amorphous In-Ga-Zn oxide (In:Ga:Zn = 1:2:1), O atom (bonded to 1 In, 2 Ga and 1 Zn; 3.79 Å from the defect) at interstitial H (charge -1; as a hydroxyl; nearest metals Zn at 2.5 Å, Zn at 2.5 Å, Zn at 2.5 Å, Ga at 3.2 Å and Ga at 3.2 Å) by r²SCAN (remark: not checked against measurements; a learned potential made the glass; metals trap two of the electrons, and in HSE06 such forms are almost never as stable as charge +1; includes a lasting rearrangement of the glass; without the cell's charged background, about 0.2 eV higher per unit of positive charge; with the core hole its sign may differ) => O 1s binding energy shift without final-state effects, relative to the O average in the defect-free film 0.43 eV, change in the atom's initial-state O 1s binding energy on introducing the defect 0.31 eV
the reaction Si2H6* + Cl* → SiH3SiH2* + HCl* on Si-terminated CoSi2(111) by rev-vdW-DF2 (remark: DFT didn't follow the whole path) => Si–H distance in the transition state, breaking bond 1.95 angstrom, d<sub>TS</sub>(H-Cl), forming bond 1.53 angstrom, absolute value of the transition-state imaginary frequency, frozen slab 707 1/cm, net QTAIM charge on the adsorbate in the transition state -0.42 e, ΔE<sub>ZPE</sub>‡ for the forward reaction -0.14 eV
bare Cu(111) slab, reaction HfCp(NMe2)3 → C11H22HfN3* + H* (by C-H scission; HfCp(NMe2)3 = (cyclopentadienyl)tris(dimethylamido)hafnium) at a full inhibitor layer of aniline (bound by aniline → C6H6N* + ½ H2; 5.4 per nm²), at a gas pressure of 10 Pa, in a 1.48 nm² simulation cell by transition-state theory on rev-vdW-DF2//r2SCAN+rVV10 (remark: not checked against measurements; a surface atom is drawn up, over an unknown barrier; from a constrained structure, not a true saddle; the final products' energy is unknown; with estimated vibrations) => common logarithm of the net per-site reaction rate in s⁻¹ at 150 °C, competition from other reactions ignored -32.2, common logarithm of the net per-site reaction rate in s⁻¹ at 250 °C, competition from other reactions ignored -26.6, common logarithm of the net per-site reaction rate in s⁻¹ at 350 °C, competition from other reactions ignored -22.7
m-HfO<sub>2</sub>, La at the Hf position (La<sub>Hf</sub>), net magnetization 2 μB (q = +1), 1 μB (q = 0) by DD-r2SCAN (remark: the same atoms are lower as another defect) => mass-weighted atomic displacement between the relaxed +1 and 0 charge states 2.90 amu^½ Å, max. atomic displacement, +1/0 0.33 angstrom
interstitial Mg atom in low-density a-SiO<sub>2</sub>, charge state q = +2, arithmetic mean over cells by r²SCAN (remark: the glass is a bond-switching model) => Bader atomic charge of Mg at the migration starting point 1.79 e, total magnetization at the starting point of the migration path 0 μB, Mg nearest-neighbor distance before migration 2.03 angstrom, distortion energy of the amorphous matrix in the initial state of migration 2.02 eV
TiP (space group P6<sub>3</sub>/mmc, hexagonal) by r2SCAN+rVV10//rev-vdW-DF2 (remark: not checked against measurements) => free energy of formation from the elements (solid Ti + black phosphorus) at 200 °C, harmonic approximation -1.314 eV atom⁻¹, free energy of formation from the elements (solid Ti + black phosphorus) at 300 °C, harmonic approximation -1.308 eV atom⁻¹, free energy of formation from the elements (solid Ti + black phosphorus) at 400 °C, harmonic approximation -1.302 eV atom⁻¹
(Zn, Ti)-codoped w-AlN with Zn on 8.33% and Ti on 8.33% of cation sites, (0001) monodomain film, in-plane biaxial strain 0%, a single quasi-random Al<sub>40</sub>Zn<sub>4</sub>Ti<sub>4</sub>N<sub>48</sub> configuration by r2SCAN+rVV10 => e33 (clamped-ion) -0.56 C m⁻², internal-strain term of e33 2.30 C m⁻², elastic constant C33 without internal-strain relaxation 446 GPa
ZrO<sub>2</sub>(-111) (monoclinic, hydroxylated, bridging OH at 4.5 nm⁻²), surface O atom (bonded to H and Zr, and to Mo of the adsorbate; 0.8 Å above the adsorbate-free surface's top heavy atom) beside intact adsorbed MoO2Cl2, at a coverage of 0.75/nm² by HSE06 ΔSCF on r2SCAN+rVV10 geometries (remark: its lab check passed, but had no case like this; a bond of the surface opens) => oxygen 1s ionisation energy referred to the adsorbate-free surface's vacuum level after calibration against a single measured line 536.19 eV, O 1s core-level shift with respect to the substrate line 1.55 eV
CsCu4S3 (space group P4/mmm), r2SCAN structure by r2SCAN with spin–orbit coupling + Boltzmann transport with a constant mean free path (remark: the same calculation in r2SCAN missed its lab check; so anisotropic that a polycrystal's value can lie far from the mean) => apparent charge-carrier density from the modulus of the mean Hall constant at 295 K 1.12 ×10²² cm⁻³, Hall mobility per nm of mean free path at 295 K 1.79 cm2/V·s
diamond-cubic Ge (space group Fd-3m), Sb on Ge's site next to a vacancy of Ge, net spin 2 μB at charge -1 and 1 μB at charge -2 by HISS (remark: the spin is unsure; such barriers missed their lab check, and real ones can be far lower) => Marcus barrier for electron capture in charge state -1 0.21 eV, Marcus barrier height for hole trapping at the defect with charge -2 0.41 eV
gas-phase reaction Al(CH3CH(CH2)CH3)2(N(CH3)2) → Al(CH3CH(CH2)CH2)(CH3CH(CH2)CH3) + HN(CH3)2 by RPBE//PBE0-D3(BJ) (remark: the same calculation in ωB97M-V missed its lab check on main-group barriers) => single-step activation enthalpy at 298 K 154.4 kJ/mol
gaseous WSF⁻, triplet, anion of: fluorosulfidotungsten by PBE0-D3(BJ)//ωB97X-D3(BJ) (remark: the singlet is spin-contaminated, so the true gap is probably about twice this; a ground state's spin is unsure) => singlet–triplet electronic energy gap (E<sub>S</sub> − E<sub>T</sub>) 0.27 eV
glassy InGaZnO<sub>4</sub>, O atom (neighbours Ga at 1.85 Å (which has 4 O), Ga at 1.95 Å (5 O), Ga at 2.14 Å (6 O), In at 2.17 Å (6 O)), pristine structure from quench run 5, 1 eV line broadening, absolute energy scale set by the measured peak of ZnO by LAK with a full core hole on r2SCAN geometries (remark: such values missed their lab check; a learned potential made the glass) => photon energy at which the O K-edge absorption cross section first reaches 0.25 Mb 532.94 eV, center of mass of the O K-edge XAS spectrum between 528 and 548 eV 539.02 eV, location of the 1st of 3 maxima in the O K-edge absorption cross-section 534.5 eV, hν at the 2nd of 3 O K-edge absorption maxima 536.1 eV, energy of the 3rd of 3 absorption maxima at the oxygen K edge 538.9 eV
quartz (SiO<sub>2</sub>) (space group P3<sub>2</sub>21, trigonal), Mg–F defect pair (Mg<sub>Si</sub>–F<sub>i</sub>), spin-1/2 center with charge -2 and roughly C1 symmetry by DD-PBE0 on HSE06 geometries => total net spin on fluorine atoms 0.09 electrons, total net spin on magnesium atoms 0.00 electrons, total net spin on oxygen atoms 0.93 electrons, total net spin on silicon atoms -0.02 electrons
amorphous Si3N4 with 4.3 NH2 and 4.3 NH per nm² versus amorphous SiO2 with 4.1 OH per nm², initial uptake of tricarbonyl(trimethylenemethane)ruthenium after the inhibitor (dimethylamino)trimethylsilane (100 Pa; a layer with a one-molecule gap in each cell wherever it stays), precursor at 10 Pa by transition-state theory on r2SCAN+rVV10 (no better than guessing on published processes) (remark: this method missed its lab check on sticking probabilities; first steps on ideal surfaces, not a film's selectivity; one patch of a glass that a learned potential made; the limits are for a further step that takes 1 s or no time; the reference surface relaxed to a lower form; the slab has a lower form; this approach missed its lab check on selectivity; uptake on SiO2 is rough) => lower limit of the base-10 logarithm of the rate of uptake on Si<sub>3</sub>N<sub>4</sub> relative to that on SiO<sub>2</sub> at 150 °C 4.2, lower limit of the base-10 logarithm of the rate of uptake on Si<sub>3</sub>N<sub>4</sub> relative to that on SiO<sub>2</sub> at 250 °C 1.8, upper limit of the common logarithm of the ratio of the uptake rate on Si<sub>3</sub>N<sub>4</sub> to that on SiO<sub>2</sub> at 150 °C 8.3, upper limit of the common logarithm of the ratio of the uptake rate on Si<sub>3</sub>N<sub>4</sub> to that on SiO<sub>2</sub> at 250 °C 8.6
otherwise H-terminated Si(001)-(2×1) with rebonded SB steps, reaction PH2* + H* → PH* + H2(g) (elimination from an adsorbed fragment; the group's H leaves with the other site's H) at two neighbouring rebonded atoms at a step's foot (Si-PH2 and Si-H), 4.73 nm² surface cell by rev-vdW-DF2//r2SCAN+rVV10 (remark: not checked against measurements; its electronic state is in doubt; the path's product lies well above the lowest) => reaction energy ΔE<sub>r</sub> to the isolated products 2.32 eV, energy change of reaction up to the adsorbed products 2.28 eV, desorption energy E<sub>des</sub> (gaseous product) 0.04 eV